Calculated properties

When Ac₃Ta₂O₂N₅ in I4/mmm is calculated with DFT (r2SCAN), the CBM effective mass is 0.21 m_0.
When C₁₄H₁₄N₂O in P1̄ is calculated with r2SCAN+rVV10, the CBM effective mass is 7.20 m_0.
We ran DFT (r2SCAN) on BaInOsO₆ in P312 and found that its CBM effective mass is 3.70 m_0.
We ran r2SCAN+rVV10 on CsTlHgCl₆ in P312 and found that its CBM effective mass is 1.30 m_0.
When Rb₂ZrTiS₅ in Cmc2₁ is calculated with r2SCAN+rVV10, the CBM effective mass is 3.50 m_0.
We ran r2SCAN+U+rVV10 on MnIn2I8 in C2/m and found that its CBM effective mass is 0.57 m_0.
We ran r2SCAN+rVV10 on RbK₃Ag₂Bi₂ in Pm and found that its CBM effective mass is 0.24 m_0.
When Y₃CuO₆ in P1̄ is calculated with DFT (r2SCAN), the CBM effective mass is 2.30 m_0.